Simulation summary

crystal & case & functional & shortest bond from adsorbate Ga to surface H [Å] & largest change in Ga-Cl bond length on adsorption [Å] \\
\hline
GaCl$_3$ on 1 ML H-capped Si(111) (one H atop each top Si) & molecular adsorbate, areal density 0.87 nm⁻² & r²SCAN+rVV10 & 1.85 & 0.027 \\